* β-SiC, Mo_{C}: hybrid DFT (HSE06) PL FWHM (300 K, hole capture, initial charge +1) 0.40 eV
* InAl7N8 (Cm), B on Al's site, an ordered alloy, on the 4b site with 4 N neighbours at a mean 1.89 Å: hybrid DFT (HSE06) FWHM at 300 K of the luminescence from electron capture by a centre of charge +1 0.64 eV
* 2H-MoSe2, Br_{Se}: DD-RSH-CAM (remark: this method missed its lab check on levels) PL FWHM (300 K, hole capture, initial charge 0) 0.23 eV
* rutile TiO2 (P4_2/mnm), Cr_{i}: DD-RSH-CAM (remark: a lower state may be missing; this method missed its lab check on levels) FWHM at 300 K of the luminescence from electron capture by a centre of charge +4 0.72 eV